DFT results

Task: estimate the CHGNet 0.3.0+D3(BJ) (machine-learned potential) result for Rb4TiPtBr12 [P-3m1, No. 164].
Answer: volume 30.6 Å³/atom